{"formula": "MoAu5", "sg": "P-62m", "case": "-1% biaxial strain in the (0001) plane", "xc": "DFT-PBEsol", "net spin moment [μB per atom]": 0.14}